DFT results

hydrogenated amorphous silicon carbonitride (a-SiCN:H, 39 at.% H, Si₃₆N₂₂C₂₈H₅₄ cell), reaction Si-H + HCl → Si-Cl + H2 of one molecule with one Si-H bond, at one 1.49 Å bond picked as typical, with the attacked Si bonded to 1 H, 2 N and 1 C, and the leaving H to 1 Si, in the product by r²SCAN+rVV10 (remark: the glass is a bond-switching model) => distance from the attacked Si to the molecule's Cl 2.09 Å
a-SiC:H (42 at.% H, Si₄₀C₄₄H₆₀), reaction Si-CH3 + HCl → Si-Cl + CH4 of one molecule with one Si-CH3 bond, at one 1.89 Å bond picked as typical, with the attacked Si bonded to 3 C and 1 Si, and the leaving C to 3 H and 1 Si at angles of 107°, 107° and 119° to the bond, in the product by r²SCAN+rVV10 (remark: the glass is a bond-switching model) => distance from the attacked Si to the molecule's Cl 2.11 Å